{"compound": "Li5V3O6F2", "space_group": "Pmma", "system": "element: Li", "method": "r2SCAN+U", "mean binding energy of the Li [eV]": 3.00, "mean voltage for removing all the Li [V]": 3.00, "swelling with the Li, against the emptied crystal [%]": -16.1, "energy above rivals with all the Li removed [meV per atom]": 76}
{"compound": "Li2V(PO4)F2", "space_group": "P21/c", "system": "element: Li", "method": "r2SCAN+U", "mean binding energy of the Li [eV]": 3.95, "mean voltage for removing all the Li [V]": 3.95, "swelling with the Li, against the emptied crystal [%]": 10.1, "energy above rivals with all the Li removed [meV per atom]": 45, "specific energy as a cathode for Li [Wh/kg]": 1070}
{"compound": "Li2CoO2", "space_group": "P42/nmc, no. 137", "system": "element: Li", "method": "r2SCAN+U", "mean binding energy of the Li [eV]": 3.08, "mean voltage for removing all the Li [V]": 3.08, "swelling with the Li, against the emptied crystal [%]": 25.2, "energy above rivals with all the Li removed [meV per atom]": 228}